DFT results

DFT (LDA) predicts that tetragonal scandium bismuth vanadium oxide (ScBiV2O8) (I-4m2) has a hole effective mass (harmonic mean over directions) of 1.075 mₑ and a ΔH_mix relative to BiVO4 (I41/amd) and ScVO4 (I41/amd) of 37.35 meV per atom. DFT-r2SCAN predicts that monoclinic calcium bismuth oxide (Ca2Bi2O7) (C2/m) (remark: doubtful) has a hole effective mass (harmonic mean over directions) of 2.630 mₑ. DFT-PBEsol predicts that tetragonal lithium zinc gallium sulfide (LiZn2GaS4) (I-42m) has a hole effective mass (harmonic mean over directions) of 0.516 mₑ, a Voigt–Reuss–Hill shear modulus of 28.15 GPa, a Young's modulus E in the Hill approximation of 73.42 GPa, a C11 of 85.05 GPa and a C12 of 48.28 GPa. DFT-PBEsol predicts that triclinic Zn6Se2Te3S (P1) has a hole effective mass (harmonic mean over directions) of 0.211 mₑ, a Voigt–Reuss–Hill shear modulus of 26.89 GPa, a Young's modulus E in the Hill approximation of 69.90 GPa, a frequency of the highest optical mode at Γ in the computed cell of 284.5 cm^-1, a ΔH_mix relative to Zn3SeTe2 (Cc) and Zn3SeS2 (Cc) of 18.19 meV per atom and a Poisson's ratio (Voigt–Reuss–Hill average) of 0.300. DFT-PBEsol gives rhombohedral Al5As3Sb2 (R3m) a hole effective mass (harmonic mean over directions) of 0.217 mₑ, a Voigt–Reuss–Hill shear modulus of 34.23 GPa, a Young's modulus E in the Hill approximation of 86.89 GPa, a C11 of 113.8 GPa and a C12 of 39.06 GPa. AM05 gives tetragonal AlAgGeO4 (I-4) (remark: doubtful) a hole effective mass (harmonic mean over directions) of 3.583 mₑ. DFT-r2SCAN predicts that KTaN2 (I-42d) has a hole effective mass (harmonic mean over directions) of 0.969 mₑ. DFT-PBEsol predicts that orthorhombic BiAl2SbO8 (Cmmm) has a hole effective mass (harmonic mean over directions) of 1.299 mₑ, a Voigt–Reuss–Hill shear modulus of 107.0 GPa, a Young's modulus E in the Hill approximation of 272.1 GPa, a Poisson's ratio (Voigt–Reuss–Hill average) of 0.272 and a polycrystalline P-wave velocity of 7.196 km s⁻¹. TPSS gives rhombohedral lithium yttrium selenide (LiYSe2) (R3m) a hole effective mass (harmonic mean over directions) of 0.488 mₑ. DFT-PBEsol gives monoclinic ZrHfMgCaN4 (P2/m) a hole effective mass (harmonic mean over directions) of 0.393 mₑ, a Voigt–Reuss–Hill shear modulus of 130.8 GPa, a Young's modulus E in the Hill approximation of 316.4 GPa, a frequency of the highest optical mode at Γ in the computed cell of 655.8 cm^-1, a ΔH_mix relative to Mg2HfZrN4 (P2/m) and Ca2HfZrN4 (P2/m) of 35.94 meV per atom and a Poisson's ratio (Voigt–Reuss–Hill average) of 0.209. HLE16 predicts that Ga3Al5Sb8 (R3m) has a hole effective mass (harmonic mean over directions) of 0.113 mₑ. TM gives trigonal rubidium cesium platinum carbide (RbCsPtC2) (P3m1) (remark: doubtful) a hole effective mass (harmonic mean over directions) of 0.364 mₑ. DFT-PBEsol predicts that La2TeSeHF (Imm2) (remark: doubtful) has a hole effective mass (harmonic mean over directions) of 0.748 mₑ. vdW-DF2 predicts that rhombohedral IrLiSSe (R3m) has a hole effective mass (harmonic mean over directions) of 1.212 mₑ. DFT-PBEsol gives hexagonal strontium nickel oxide (SrNiO3) (P63mc) a hole effective mass (harmonic mean over directions) of 3.719 mₑ, a Voigt–Reuss–Hill shear modulus of 25.48 GPa, a Young's modulus E in the Hill approximation of 69.39 GPa, a C11 of 165.8 GPa and a C12 of 51.87 GPa. TASK predicts that monoclinic ZrLi2KCsSe4 (P2) has a hole effective mass (harmonic mean over directions) of 1.182 mₑ.